DFT results

r2SCAN+rVV10 run on amorphous HfO2 with 6.7 OH per nm², reaction C4H12NOSi* + H2O → C4H13NOSi + OH* at a full inhibitor layer of bis(dimethylamino)dimethylsilane (bound by SiMe2(NMe2)2 + H* → SiC4H12N* + C2H7N; 1.7 per nm²), 1.19 nm² cell (remark: one patch of a glass that a learned potential made) finished: atoms-in-molecules (AIM) charge of the reacting Hf atom at the transition state = 2.75 e, atoms-in-molecules (AIM) charge of the reacting H atom at the transition state = 0.63 e
HSE06 on r2SCAN+rVV10 geometries run on a free-standing (100) film of 6 cation layers cut from non-polar orthorhombic (Pbcn) ZrO2, indexed on a 5.0 × 5.6 × 5.2 Å cell, at +1.5% biaxial strain, bare (remark: not checked against measurements; the Pbcn crystal isn't quite a minimum) finished: surface energy (mean of both faces, relative to the equally strained crystal) = 1.77 J m⁻², total energy referenced to the zero-strain bulk monoclinic phase (space group P21/c) = 657.5 meV per cation, absolute vacuum-level difference between the two surfaces = 0.00 eV
r2SCAN meta-GGA run on amorphous InGaZnO4 cooled from the melt at 270 K/ps, In atom (neighbours O at 2.05, 2.06, 2.08 and 2.08 Å; nearest metal Zn at 3.00 Å; 2.4 Å from the defect) at an O vacancy (charge +2; the missing O was bonded to 1 In and 2 Zn; nearest metals Zn at 1.9 Å, Zn at 2.3 Å, In at 2.4 Å, Zn at 3.3 Å and In at 3.3 Å) (remark: such values missed their lab check, which had only other elements; a learned potential made the glass) finished: quadrupole coupling constant C_Q of ¹¹⁵In = 504 MHz, asymmetry η_Q of the quadrupole coupling tensor = 0.46
r2SCAN meta-GGA run on asymmetric Σ17 GB (1 -5 5)∥(-7 -1 1) in bcc Mo, θ = 61.9°, with C on an interstitial site, 64 sites prescreened with a machine-learned potential, this one at rank 2 from the most stable, 0.71 solute atoms per square nanometre finished: nearest-neighbour C–Mo spacing (minimum) = 2.21 Å, C solute Bader net charge = -1.48 e, V_Vor of solute C = 10.6 Å3
transition-state theory on optB88-vdW//r2SCAN+rVV10 (no better than guessing on published processes) run on pair of bare Ru(0001) and, as its reference, amorphous HfO2 with 6.7 OH/nm², initial uptake of bis(2,4-dimethylpentadienyl)ruthenium with no inhibitor, precursor partial pressure 10 Pa (remark: r2SCAN+rVV10 missed its lab check on sticking probabilities; first steps on ideal surfaces, not a film's selectivity; one patch of a glass that a learned potential made; the limits are for a further step that takes 1 s or no time; this approach missed its lab check on selectivity; uptake on HfO2 is rough; uptake on Ru(0001) may be too high) finished: lower bound on log10 of the ratio of uptake rates, Ru(0001) to HfO2, at 150 °C = 0.0, lower bound on log10 of the ratio of uptake rates, Ru(0001) to HfO2, at 250 °C = 0.0, upper bound of log_10(r_Ru(0001)/r_HfO2), r = uptake rate, at 150 °C = 3.8, upper bound of log_10(r_Ru(0001)/r_HfO2), r = uptake rate, at 250 °C = 4.1
r2SCAN meta-GGA run on substitutional hydrogen on an oxygen site, H_O, in amorphous indium gallium zinc oxide (In:Ga:Zn = 1:2:1), q = 0, H–Zn = 1.64 and 1.73 Å, nearest O at 2.76 Å from H (remark: a learned potential made the glass) finished: net charge on H by Bader partitioning = -0.42 e
r2SCAN+rVV10//rev-vdW-DF2 run on CH3F adsorbed on the Al/Ni-terminated NiAl(110) surface (remark: the same calculation in rev-vdW-DF2 missed its lab check) finished: binding energy to the surface (negative if bound) = -0.30 eV, energy of formation from CH4(g), HF(g) and H2(g) = 0.90 eV
optB88-vdW//rev-vdW-DF2 run on atomic Br adsorbed on Si-terminated, (111)-oriented C54-TiSi2 precovered with 17.6 × 10¹⁴ Si atoms/cm², lateral cell area: 1.36 nm² (remark: the same calculation in rev-vdW-DF2 missed its lab check on clean surfaces; the surface itself rearranges; the layer rearranges into a lower form than its reference; the layer has a lower arrangement that the search missed; the search may have missed a lower arrangement of the layer) finished: binding energy to the surface (negative if bound) = -3.55 eV, change in adsorbate binding energy from the clean surface (positive = weakened, negative = strengthened) = -0.71 eV
GGA-PBEsol run on hydroxylated α-Al2O3(0001) with a bridging OH density of 15.3 nm⁻², band of the antisymmetric C-H stretch of CH3 bonded to C (4 modes per cell) at the reacting site after the step O-H* + Hf(MeCp)2Me(OMe) → O-Hf(MeCp)2(OMe)* + CH4, A_cell = 1.4 nm² (remark: such values missed their lab check in r2SCAN+rVV10; the product may have lower forms) finished: intensity-weighted centroid of the harmonic frequencies = 2998 1/cm
rev-vdW-DF2 run on scission of surface-bound CCCC into surface-bound CCC and a carbon adatom on the Si termination of TaSi2(10-12) (remark: the surface itself rearranges) finished: TS bond distance of the cleaving C–C bond = 1.91 Å, magnitude of the imaginary vibrational wavenumber at the saddle point, slab kept rigid = 427 1/cm, transition-state net Bader charge of the adsorbate = -4.83 e, change in forward activation energy on including zero-point energy = -0.08 eV
B2GP-PLYP-D3(BJ)//ωB97X-D3(BJ) run on gas-phase dissociative ionization e⁻ + MoO2Cl(NEt2) → MoO2(NEt2) + Cl⁺ + 2 e⁻ (remark: not checked against measurements) finished: thermochemical threshold at 0 K = 17.42 eV
r2SCAN+rVV10 on r2SCAN geometries run on one excess Mg atom in amorphous Si-rich silicon nitride (SiN) hydrogenated to 13 at.% H, defect charge +2, E_F at mid-gap, mean over cells (lowest-energy site in each) (remark: not checked against measurements; the glass is a bond-switching model) finished: formation energy in the Mg-rich limit (bulk Mg reference) = 0.66 eV, E_sol vs. isolated Mg atom = -1.16 eV